Computed values

When a top La atom (originally bonded to 8 Cl) carrying 1 PF3 on (10-10) facet of LaCl3 (1.96 nm² cell) is calculated with r²SCAN+rVV10, the Bader charge of the La atom is 2.12 e, the total Bader charge of the ligands is 0.03 e, the outward displacement of the La atom is 0.03 Å, the length of the La atom's shortest bond to the surface is 2.90 Å and the number of the La atom's remaining bonds to the surface is 8.